Calculated properties

Crystal, Symmetry, System, Functional, Remark, Result
In₂Po₅, C2/m, "2D form, 1 layer", r2SCAN+D3(BJ), -, directionally averaged hole effective mass (harmonic mean) 0.987 m₀
ordered Ba₀.₂₅Sr₀.₂₅Ca₀.₅Te₂, P422, -, r2SCAN meta-GGA, -, directionally averaged hole effective mass (harmonic mean) 0.348 m₀; excess enthalpy over a mechanical mixture of P4/nbm BaCaTe₄ and P4/nbm SrCaTe₄ 2.434 meV atom⁻¹
ordered Cd₀.₁₂₅Hg₀.₃₇₅Mg₀.₅S₀.₂₅Se₀.₇₅, Cm, -, r2SCAN meta-GGA, -, directionally averaged hole effective mass (harmonic mean) 0.273 m₀; excess enthalpy over a mechanical mixture of P3m1 Cd₂Mg₂SSe₃ and P3m1 Hg₂Mg₂SSe₃ -2.847 meV atom⁻¹
Sr₃Ga₂P₄, C2/c, -, SCAN+rVV10, -, directionally averaged hole effective mass (harmonic mean) 0.349 m₀
9R-BaGeO3, R-3m, -, r2SCAN meta-GGA, -, directionally averaged hole effective mass (harmonic mean) 1.843 m₀; modulus of rigidity (Hill average) 74.32 GPa; isotropic Young's modulus in the Voigt–Reuss–Hill (VRH) scheme 186.7 GPa; stiffness matrix element C11 233.8 GPa; stiffness matrix element C12 79.35 GPa; stiffness matrix element C13 49.91 GPa
RhTeBr, P2₁/m, "2D form, 4 layers", r2SCAN+D3(BJ), doubtful, directionally averaged hole effective mass (harmonic mean) 0.786 m₀
Cs₂TeCl₄Br₂, I4/mmm, -, r2SCAN+SOC, -, directionally averaged hole effective mass (harmonic mean) 1.689 m₀
P₂WO₈, P3̄m1, -, HSE06 hybrid DFT, doubtful, directionally averaged hole effective mass (harmonic mean) 5.969 m₀
Ag₂Ga₂SO₃, C2, -, optPBE-vdW, -, directionally averaged hole effective mass (harmonic mean) 2.149 m₀
LaH₂I, R3̄m, -, r2SCAN+rVV10, -, directionally averaged hole effective mass (harmonic mean) 1.422 m₀
Sn₆B₃O₉Br₂Cl, R3, -, r2SCAN meta-GGA, -, directionally averaged hole effective mass (harmonic mean) 1.022 m₀; excess enthalpy over a mechanical mixture of P321 Sn₂BO₃Br and P321 Sn₂BO₃Cl 1.764 meV atom⁻¹
ScNaNbVO₇, P1, -, LDA+U, -, directionally averaged hole effective mass (harmonic mean) 2.748 m₀
Mg₆TeSe₅, C2/m, -, r2SCAN meta-GGA, doubtful, directionally averaged hole effective mass (harmonic mean) 0.661 m₀
Rb4KI5, I4/mmm, -, DFT (PBEsol), -, directionally averaged hole effective mass (harmonic mean) 1.096 m₀; modulus of rigidity (Hill average) 5.41 GPa; isotropic Young's modulus in the Voigt–Reuss–Hill (VRH) scheme 13.98 GPa; stiffness matrix element C11 18.19 GPa; stiffness matrix element C12 12.46 GPa
Sn2ZnO3, Pmn21, -, r2SCAN meta-GGA, -, directionally averaged hole effective mass (harmonic mean) 0.505 m₀
Zn₂HfSnO₆, P2₁/c, -, LAK, doubtful, directionally averaged hole effective mass (harmonic mean) 1.621 m₀
PtSiS, Pca2₁, -, WC, -, directionally averaged hole effective mass (harmonic mean) 0.390 m₀
Ag₂AuVSe₄, P4̄2m, -, SCAN+rVV10, -, directionally averaged hole effective mass (harmonic mean) 0.482 m₀
Ga2CrAlO6, R3, -, OFR2, doubtful, directionally averaged hole effective mass (harmonic mean) 4.057 m₀
ordered Mg₀.₄Zn₀.₆Se₀.₈Te₀.₂, R3m, -, DFT (PBEsol), -, directionally averaged hole effective mass (harmonic mean) 0.402 m₀; modulus of rigidity (Hill average) 18.16 GPa; isotropic Young's modulus in the Voigt–Reuss–Hill (VRH) scheme 48.88 GPa; stiffness matrix element C11 84.09 GPa; stiffness matrix element C12 37.50 GPa
WSSe, P6̄m2, -, r2SCAN+D3(BJ), -, directionally averaged hole effective mass (harmonic mean) 0.710 m₀
Li4HfTi3Rh4Pb4, P-43m, -, DFT (PBEsol), doubtful, directionally averaged hole effective mass (harmonic mean) 0.987 m₀
KNaLiAu₃P₂, R3m, -, vdW-DF-cx, doubtful: the gap is so narrow that the bands may be inverted, directionally averaged hole effective mass (harmonic mean) 0.154 m₀
CuI2Br, P21/m, -, r2SCAN+D3(BJ)-ATM, -, directionally averaged hole effective mass (harmonic mean) 1.366 m₀
Cu2ZnSiS2Te2, Fmm2, -, N12, -, directionally averaged hole effective mass (harmonic mean) 0.425 m₀
KAg₃ZrSe₄, P4̄3m, -, DFT-LDA, -, directionally averaged hole effective mass (harmonic mean) 0.641 m₀
MgSc₂SnO₆, P3̄m1, -, mBEEF, -, directionally averaged hole effective mass (harmonic mean) 2.071 m₀
ordered Cs₀.₅K₀.₅AcCl₄, Imma, -, DFT (PBEsol), doubtful, directionally averaged hole effective mass (harmonic mean) 4.546 m₀
SrLa₂SnO₆, P2₁/c, -, r2SCAN+D3(BJ), doubtful, directionally averaged hole effective mass (harmonic mean) 1.874 m₀
Al₂B₃P₄As, R3m, -, OFR2, -, directionally averaged hole effective mass (harmonic mean) 0.405 m₀
NbSe₂IBr, P1̄, "2D form, 2 layers", HSE12s, doubtful, directionally averaged hole effective mass (harmonic mean) 1.451 m₀
ordered SrPb₂Te₁.₅Se₁.₅, C2/m, -, HISS, -, directionally averaged hole effective mass (harmonic mean) 0.235 m₀; excess enthalpy over a mechanical mixture of P3̄m1 SrPb₂Te₃ and P3̄m1 SrPb₂Se₃ 23.61 meV atom⁻¹